Computed values

Within ωB97M-V//ωB97X-D3(BJ), the gas-phase protolysis Cu(dmap)2 + N2H4 → Cu(NH2NH)(dmap) + Hdmap (Hdmap: 1-dimethylamino-2-propanol, dmap: 1-dimethylamino-2-propoxide) (remark: this method missed its lab check on activation energies; the saddle lies below the separated products) is found to have a ΔH‡(298 K) relative to separated reactants on the doublet surface of 26.9 kJ mol⁻¹.
N on O's site with added H near the interface of amorphous SiO2 on β-Ga2O3(-201) (3.1 Å into the β-Ga2O3 from interface 1) was studied in r2SCAN (remark: one site in one model; not checked against measurements), where its binding energy (positive if bound) relative to interstitial H 5.2 Å into the β-Ga2O3 (Fermi level at mid-gap of β-Ga2O3) equals 0.69 eV and its binding energy (positive if bound) relative to interstitial H 5.2 Å into the β-Ga2O3 (Fermi level at the CBM of β-Ga2O3) equals 0.69 eV.
Within harmonic transition-state theory on rev-vdW-DF2, the reaction SiH2Cl2* → SiHCl2* + H* on Ni-terminated δ-Ni2Si(100) (axes b < a < c) precovered with 5.7 CO per nm² (1.05 nm² surface supercell) (remark: this method missed its lab check on clean surfaces' barriers; the layer rearranges into a higher form than its reference, and a lower one may exist) is found to have a 300 °C reverse rate constant per site at unit coverages, log10(k/s⁻¹) of 12.5 and a log10(reaction probability per collision from the gas) at 300 °C, site blocking by the layer ignored of 0.0.
Within r2SCAN+rVV10, non-polar orthorhombic (Pbcn) HfO2 with Ti on 12.5% of the cation sites (clamped to the polar phase's (001) plane at 0% biaxial strain, in its own lowest orientation, one quasi-random Hf28Ti4O64 cell) (remark: not checked against measurements) is found to have a shortest edge length of the pseudo-cubic unit cell of 4.978 Å, a median of the three pseudocubic lattice parameters of 5.212 Å and a maximum pseudocubic lattice parameter of 5.575 Å.
Within HISS, Sn-site Sc in rutile O2Sn (net magnetization 1 μB (q = 0), 0 μB (q = -1)) (remark: such values missed their lab check) is found to have a reorganisation energy λ for q = 0, starting at the q = -1 equilibrium geometry of 1.34 eV, a Huang–Rhys factor in charge state 0, starting from the geometry of charge state -1 of 40, a 1D effective phonon energy ħΩ, charge 0, 0/-1 CCD of 29 meV, a reorganisation energy λ for q = -1, starting at the q = 0 equilibrium geometry of 1.46 eV, a Huang–Rhys factor in charge state -1, starting from the geometry of charge state 0 of 40 and a 1D effective phonon energy ħΩ, charge -1, 0/-1 CCD of 32 meV.
Mo-site Re in intermetallic Mo3Al (space group Pm-3n, #223) was studied in optB86b-vdW on r2SCAN geometries (remark: not checked against measurements), where its solution energy of Re relative to bulk Re and bulk Mo equals 0.09 eV.
The band of the up-and-down vibration of H bonded to three Ru (mixed with the in-plane vibration of H bonded to three Ru; one mode per cell) at the reacting site before the step SiH3* → SiH2* + H* (earlier: SiH4 dissociates at its bond to H) on bare ruthenium (0001) substrate (1.0 nm² supercell) was studied in rev-vdW-DF2 (remark: such values missed their lab check in r2SCAN+rVV10; other bonds also changed, which the equation doesn't show), where its band position (harmonic approximation) equals 1248 cm^-1.
the product complex (PC) for the ligand exchange WOF4(g) + GeH4(g) → WH(O)F3(g) + GeH3F(g) (singlet state) was studied in ωB97X-D3(BJ), where its entropy difference ΔS vs. free reactants (298 K, 1 bar) equals -116.1 J/(mol K) and its Hirshfeld charge of the first reactant fragment equals -0.24 e.